First-principles data

Compound & Symmetry & System & Method & Result \\
\hline
Ca$_2$V$_3$O$_8$ & C2/m & - & r2SCAN+U+rVV10 & share of the heat-carrying phonons' scattering that is by four-phonon collisions at 300 K by the Boltzmann equation in r2SCAN+U 4.7 %; free path beyond which half of the heat is carried at 300 K by the Boltzmann equation in r2SCAN+U 35.6 nm; share of the lattice thermal conductivity in r2SCAN+U with dispersion forces at 300 K that is left in grains of 50 nm 59.4 % \\
delafossite CuFeO$_2$ & R$\bar{3}$m & - & r2SCAN+U+rVV10 & share of the heat-carrying phonons' scattering that is by four-phonon collisions at 300 K by the Boltzmann equation in r2SCAN+U 20.1 %; free path beyond which half of the heat is carried at 300 K by the Boltzmann equation in r2SCAN+U 79.5 nm \\
distorted trirutile CrTa$_2$O$_6$ & - & temperature: 300 & r2SCAN+U & share of the heat-carrying phonons' scattering that is by four-phonon collisions at 300 K by the Boltzmann equation in r2SCAN+U 9.0 %; free path beyond which half of the heat is carried at 300 K by the Boltzmann equation in r2SCAN+U 12.1 nm \\
tetragonal BaWO$_4$ & - & - & r2SCAN+U & share of the heat-carrying phonons' scattering that is by four-phonon collisions at 300 K by the Boltzmann equation in r2SCAN+U 9.1 % \\
CaV$_4$O$_{10}$ & P$\bar{1}$ & temperature: 300 & r2SCAN+U & share of the heat-carrying phonons' scattering that is by four-phonon collisions at 300 K by the Boltzmann equation in r2SCAN+U 8.0 %; free path beyond which half of the heat is carried at 300 K by the Boltzmann equation in r2SCAN+U 33.1 nm \\
MgVO3 & P-1 & temperature: 300, grain: 50 & r2SCAN+U & share of the heat-carrying phonons' scattering that is by four-phonon collisions at 300 K by the Boltzmann equation in r2SCAN+U 4.4 %; free path beyond which half of the heat is carried at 300 K by the Boltzmann equation in r2SCAN+U 38.4 nm; share of the lattice thermal conductivity in r2SCAN+U at 300 K that is left in grains of 50 nm 55.7 % \\
MoI$_3$ & P6$_3$/mcm & - & r2SCAN+U+rVV10 & share of the heat-carrying phonons' scattering that is by four-phonon collisions at 300 K by the Boltzmann equation in r2SCAN+U 22.2 %; free path beyond which half of the heat is carried at 300 K by the Boltzmann equation in r2SCAN+U 21.0 nm \\
LaMoO$_3$ & Pnma & temperature: 300 & r2SCAN+U & share of the heat-carrying phonons' scattering that is by four-phonon collisions at 300 K by the Boltzmann equation in r2SCAN+U 7.8 %; free path beyond which half of the heat is carried at 300 K by the Boltzmann equation in r2SCAN+U 50.0 nm \\